First-principles data

We ran optB86b-vdW on r²SCAN geometries on vacancy-mediated migration of Ta in AlIr (Pm-3m, cubic) (on Ir's site, paired with a vacancy of Ir) and found that its magnetic moment of the tantalum atom in the minimum-energy configuration is 0 Bohr magnetons.